Computed values

Task: estimate the LAK on r2SCAN geometries result for a Zn atom (neighbours O at 1.95, 2.07, 2.09 and 2.11 Å; nearest metal Zn at 2.75 Å; 2.35 Å from the defect) at an O vacancy (charge +1; the missing O was bonded to 2 In, 1 Ga and 1 Zn; nearest metals In at 1.9 Å, Zn at 2.3 Å, In at 2.8 Å, Ga at 3.3 Å and Ga at 3.4 Å) in non-crystalline InGaZnO$_4$ formed by cooling at 270 kelvin per picosecond (remark: not checked against measurements; a learned potential made the glass; it may ionize in a larger cell; the isotropic part lacks core polarization; this form is never the stable one in HSE06).
Answer: ⁶⁷Zn isotropic hf coupling 36.6 MHz, smallest-magnitude ⁶⁷Zn A-tensor principal component 33.4 MHz, intermediate-magnitude principal value of the ⁶⁷Zn hyperfine tensor 34.7 MHz and ⁶⁷Zn hyperfine principal value (largest in magnitude) 41.7 MHz

Q: What does DFT-r2SCAN give for a Zn atom (neighbours O at 1.88, 1.92, 2.00 and 2.00 Å; nearest metal Ga at 2.81 Å; 4.59 Å from the defect) at an O vacancy (charge +1; the missing O was bonded to 2 Ga and 1 Zn; nearest metals Ga at 1.6 Å, Ga at 1.8 Å, Zn at 2.5 Å, Ga at 3.4 Å and Zn at 3.5 Å) in amorphous InGaZnO_x (In/Ga/Zn molar ratio 1/3/6) (remark: not checked against measurements; a learned potential made the glass; the isotropic part lacks core polarization; this form is never the stable one in HSE06)?
A: The ⁶⁷Zn isotropic hf coupling is 5.6 MHz, the smallest-magnitude ⁶⁷Zn A-tensor principal component is 4.6 MHz, the intermediate-magnitude principal value of the ⁶⁷Zn hyperfine tensor is 4.9 MHz and the ⁶⁷Zn hyperfine principal value (largest in magnitude) is 7.2 MHz.

Q: What does HSE06 on r2SCAN geometries give for a Zn atom (neighbours O at 1.89 and 1.97 Å; H at 1.58 Å; nearest metal Zn at 3.16 Å; 1.58 Å from the defect) at an O vacancy holding one H (charge 0; as H on metal; the missing O was bonded to 1 Ga and 3 Zn; nearest metals Ga at 1.7 Å, Zn at 2.1 Å, Zn at 2.1 Å, Zn at 2.5 Å and Ga at 3.2 Å) in amorphous Ga-Zn oxide (Ga:Zn = 1:5) (remark: not checked against measurements; a learned potential made the glass; the isotropic part lacks core polarization; this form is never the stable one in HSE06)?
A: The ⁶⁷Zn isotropic hf coupling is -7.9 MHz, the smallest-magnitude ⁶⁷Zn A-tensor principal component is -1.6 MHz, the intermediate-magnitude principal value of the ⁶⁷Zn hyperfine tensor is -10.6 MHz and the ⁶⁷Zn hyperfine principal value (largest in magnitude) is -11.6 MHz.

Q: What does LAK on r2SCAN geometries give for a Zn atom (neighbours O at 1.90, 1.91, 1.92 and 2.43 Å; nearest metal Ga at 2.96 Å; 4.39 Å from the defect) at an O vacancy (charge +1; the missing O was bonded to 3 Ga; nearest metals Ga at 1.6 Å, Ga at 1.9 Å, Ga at 2.4 Å, Zn at 3.5 Å and Zn at 3.7 Å) in a-Ga-Zn-O (cation ratio Ga:Zn = 1:2) (remark: not checked against measurements; a learned potential made the glass; the isotropic part lacks core polarization; this form is never the stable one in HSE06)?
A: The ⁶⁷Zn isotropic hf coupling is 7.5 MHz, the smallest-magnitude ⁶⁷Zn A-tensor principal component is 6.6 MHz, the intermediate-magnitude principal value of the ⁶⁷Zn hyperfine tensor is 7.2 MHz and the ⁶⁷Zn hyperfine principal value (largest in magnitude) is 8.7 MHz.